1. Bi3Ba2SbO8 (Cm, monoclinic): rev-vdW-DF2 average nearest-neighbor distance around Bi (CN = 4) 2.216 angstrom, average nearest-neighbor distance around Sb (CN = 4) 2.134 angstrom